First-principles data

[r²SCAN with HSE06 band edges] ferroelectric lithium tantalate (R3c), vanadium atom occupying a Ta lattice site (remark: such peaks were too low in GaN; this method missed its lab check on levels): PL peak position for radiative hole capture by the -1 charge state = 2.25 eV